BaPb3SeS3 [I4/mmm] by SevenNet-0 (machine-learned potential) (remark: doubtful: the cell and its end members may not have kept one structure) → mixing enthalpy with respect to P4/mmm BaPb<sub>3</sub>S<sub>4</sub> and P4/mmm BaPb<sub>3</sub>Se<sub>4</sub> 1.596 meV atom⁻¹